Within DFT (r2SCAN), calcium magnesium silver nitride (Ca2MgAgN) in P4/mmm, no. 123 is found to have a reflectance at a wavelength of 450 nm of 41 %, a reflectance at a wavelength of 550 nm of 29 %, a reflectance at a wavelength of 633 nm of 17 % and a reflectance at a wavelength of 650 nm of 15 %.
Within r²SCAN+rVV10, Cu2AlGeTe4 in I-42m, no. 121 is found to have a reflectance at a wavelength of 450 nm of 33 %, a reflectance at a wavelength of 550 nm of 28 %, a reflectance at a wavelength of 633 nm of 27 % and a reflectance at a wavelength of 650 nm of 28 %.
the Ca-Pd-Cu compound Ca3Pd7Cu2 in R-3m, no. 166 was studied in DFT (r2SCAN), where its reflectance at a wavelength of 450 nm equals 52 %, its reflectance at a wavelength of 550 nm equals 60 %, its reflectance at a wavelength of 633 nm equals 63 % and its reflectance at a wavelength of 650 nm equals 63 %.
Within DFT (r2SCAN), Ba2Ru2Si2C in C2/m is found to have a reflectance at a wavelength of 450 nm of 39 %, a reflectance at a wavelength of 550 nm of 38 %, a reflectance at a wavelength of 633 nm of 37 % and a reflectance at a wavelength of 650 nm of 37 %.
europium disilicide in P6/mmm, no. 191 was studied in DFT (r2SCAN), where its reflectance at a wavelength of 450 nm equals 45 %, its reflectance at a wavelength of 550 nm equals 66 %, its reflectance at a wavelength of 633 nm equals 71 % and its reflectance at a wavelength of 650 nm equals 72 %.
the Ca-Ag-Ga compound Ca6AgGa in I4/mmm, no. 139 was studied in DFT (r2SCAN), where its reflectance at a wavelength of 450 nm equals 47 %, its reflectance at a wavelength of 550 nm equals 69 %, its reflectance at a wavelength of 633 nm equals 76 % and its reflectance at a wavelength of 650 nm equals 77 %.
Within DFT (r2SCAN), the Th-Cd compound ThCd3 in P63/mmc, no. 194 is found to have a reflectance at a wavelength of 450 nm of 47 %, a reflectance at a wavelength of 550 nm of 63 %, a reflectance at a wavelength of 633 nm of 65 % and a reflectance at a wavelength of 650 nm of 65 %.
Within DFT (r2SCAN), calcium zirconium arsenide (CaZrAs) in P4/nmm, no. 129 is found to have a reflectance at a wavelength of 450 nm of 33 %, a reflectance at a wavelength of 550 nm of 30 %, a reflectance at a wavelength of 633 nm of 43 % and a reflectance at a wavelength of 650 nm of 43 %.